[r2SCAN on r2SCAN+rVV10 geometries] pristine GaN (101̄0) facet, surface N atom (bonded to H and 3 Ga; level with the adsorbate-free surface's top heavy atom) beside reacted iPrOH (split into C3H7O (on Ga) and H (on N)), surface coverage 1.01 nm⁻² (remark: other products may be lower): Bader atomic charge q(N) in the electronic ground state = -1.51 e, q_Bader(N) with the core hole (hole charge included) = -1.33 e
[r2SCAN] wurtzite AlN (space group P63mc), Ge on Al's site next to Hf on Al's site, charge 0: Bader charge of one N atom 5.7 Å from the defect center = -2.40 e
[r2SCAN] BN (space group F-43m), S on N's site next to interstitial H, charge 0: N Bader charge (mean of 3 atoms, 4.0 Å from defect centre) = -2.19 e, Bader charge of one B atom 4.5 Å from the defect center = 2.19 e
[r2SCAN on r2SCAN+rVV10 geometries] hydroxylated α-Al₂O₃(0001) surface with 15.3 bridging OH groups per nm², N atom (in a molecule with no bond to the surface; bonded to 2 C and Si; accepting an H bond from O) of intact adsorbed SiMe3(NMe2), surface coverage 0.73 nm⁻²: Bader atomic charge q(N) in the electronic ground state = -1.50 e, q_Bader(N) with the core hole (hole charge included) = -1.32 e, gain in QTAIM electron population of the adsorbate due to the core hole (exaggerates the charge transfer) = 0.08